First-principles data

r2SCAN+rVV10 predicts that monoclinic InZrS₃Cl (space group P2₁/m) has a barrier to sliding of 5.51 meV/Å² and a barrier to sliding, at the harder gap if there are two of 5.51 meV/Å².

r2SCAN+D4 gives monoclinic HfS₃ (space group P2₁/m) a barrier to sliding of 2.77 meV/Å² and a barrier to sliding, at the harder gap if there are two of 2.77 meV/Å².